Computed values

According to LAK, oxygen vacancy in TiN(001)/m-HfO2(010)/TiN(001) stack with 3.7 extra O atoms per nm² (6.7 Å from the electrode's outer plane at interface 1, in the monoclinic HfO2, at a site bonded to 3 Hf, 9.4×10¹³ per cm²) (remark: one site in one model; includes a wider rearrangement of the stack; a lone defect's would differ; not checked against measurements) has a formation energy at the electrode's Fermi level (against O2 molecules) of 5.70 eV, a scavenging energy to move this site's O into the electrode (negative if favourable) (on an inner site of the electrode's N, which is pushed towards the interface or into it) of 6.97 eV, a scavenging energy to move this site's O into the electrode (negative if favourable) (in a vacancy of N that the electrode already has) of 1.52 eV and an energy to move this site's O to the nearer interface (negative if favourable) of 3.43 eV.